Simulation summary

crystal  symmetry  case  method  remark  result
KTaF6 (potassium hexafluorotantalate(V))  Fm-3m, cubic  -  DFT (r2SCAN)  -  mean electronic relative permittivity 1.684; long-wavelength refractive index (mean over directions) 1.298; birefringence (extraordinary less ordinary index) 0.000
CdSrICl3  R3m, rhombohedral  -  DFT-LDA  -  mean electronic relative permittivity 3.487; long-wavelength refractive index (mean over directions) 1.867; birefringence (extraordinary less ordinary index) -0.175
AuAlSe2  P42/m, tetragonal  -  HLE16  -  mean electronic relative permittivity 3.935; long-wavelength refractive index (mean over directions) 1.984; birefringence (extraordinary less ordinary index) 0.067
ordered BaTe0.75S0.25  Pm-3m, cubic  -  DFT (r2SCAN)  -  mean electronic relative permittivity 5.100; long-wavelength refractive index (mean over directions) 2.258; birefringence (extraordinary less ordinary index) 0.000
RbLi2BiCl6  R-3  -  r²SCAN+D4  -  mean electronic relative permittivity 2.711; long-wavelength refractive index (mean over directions) 1.647; birefringence (extraordinary less ordinary index) -0.162
HfTi3Si2C6  P3m1  +1.5% biaxial strain in the (0001) plane, other dimensions held  DFT (r2SCAN)  doubtful  mean electronic relative permittivity 13.24; long-wavelength refractive index (mean over directions) 3.639
BaSrPBr  R3m, rhombohedral  -  r²SCAN+D3(BJ)-ATM  -  mean electronic relative permittivity 5.042; long-wavelength refractive index (mean over directions) 2.245
Cs4Au2BiSb  Amm2, orthorhombic  -  DFT (PBEsol)  doubtful  mean electronic relative permittivity 7.890; long-wavelength refractive index (mean over directions) 2.809
Th2N2BrCl  P4mm  -  DFT (PBEsol)  -  mean electronic relative permittivity 6.355; long-wavelength refractive index (mean over directions) 2.521; birefringence (extraordinary less ordinary index) -0.171
Y3AgO6  P2/m, monoclinic  on the lattice of La3AgO6  DFT (PBEsol)  doubtful  mean electronic relative permittivity 5.551; long-wavelength refractive index (mean over directions) 2.356
SrIn2O4 (strontium indium oxide)  P21/m, monoclinic  -  r²SCAN+D3(BJ)  -  mean electronic relative permittivity 3.789; long-wavelength refractive index (mean over directions) 1.947
Cs2KInBr4  P2/m, monoclinic  at 3 GPa  DFT (PBEsol)  -  mean electronic relative permittivity 3.609; long-wavelength refractive index (mean over directions) 1.900
SnC (tin monocarbide)  P42/mnm, tetragonal  +1% uniaxial strain along [001]  DFT (r2SCAN)  doubtful  mean electronic relative permittivity 8.969; long-wavelength refractive index (mean over directions) 2.995
PoAlGaO4  I-4m2, tetragonal  -  DFT (PBEsol)  doubtful  mean electronic relative permittivity 3.804; long-wavelength refractive index (mean over directions) 1.950
BaHfS3  R-3c  -  DFT (PBEsol)  doubtful  mean electronic relative permittivity 9.483; long-wavelength refractive index (mean over directions) 3.079
Ca2Al3InO8  Pm, monoclinic  -  r²SCAN+D4  -  mean electronic relative permittivity 3.279; long-wavelength refractive index (mean over directions) 1.811